Calculations on germanium substituting for gallium (Ge(Ga)) in Ga2MoTi2 (P4/mbm, tetragonal) (1 in 12) with HSEsol yield a density of states within about 0.4 eV of the Fermi energy of 0.434 states/eV per atom. Calculations on SnAl11W4Hf8 (C2/m, monoclinic) with DFT (r2SCAN) yield a density of states within about 0.4 eV of the Fermi energy of 0.542 states/eV per atom. With hybrid DFT (HSE06), we obtain for Ga3ZnY4 (Pmm2, orthorhombic) a density of states within about 0.4 eV of the Fermi energy of 0.630 states/eV per atom. With DFT (LDA), we obtain for Pt substituting for Co in CoNi3Cu4 (P-4m2) (1 in 4) a density of states within about 0.4 eV of the Fermi energy of 1.114 states/eV per atom, a spin polarization P close to the Fermi level of -46.26 %, a net spin magnetization integrated over the cell of 8.927 μ_B and a largest local magnetic moment (spin contribution) of 1.617 μ_B. Calculations on CuZr4Se4S4 (I-4m2, tetragonal) with hybrid DFT (HSE06) yield a density of states within about 0.4 eV of the Fermi energy of 0.267 states/eV per atom. With DFT (r2SCAN), we obtain for tin substituting for indium (Sn(In)) in In2Pt8P (Cmmm, orthorhombic) (1 in 6) a density of states within about 0.4 eV of the Fermi energy of 0.389 states/eV per atom. With DFT (PBEsol), we obtain for neutral antisite titanium on the aluminum sublattice (Ti(Al)) in AlRh2Ti (I4/mmm, tetragonal) (32-atom cell) a density of states within about 0.4 eV of the Fermi energy of 0.546 states/eV per atom. Calculations on Si substituting for Al (next to 1 Ir, 1 Ni and 6 Rh) in IrRh2Ni2Al5 (R3m) (5% Si) with hybrid DFT (HSE06) yield a density of states within about 0.4 eV of the Fermi energy of 0.272 states/eV per atom.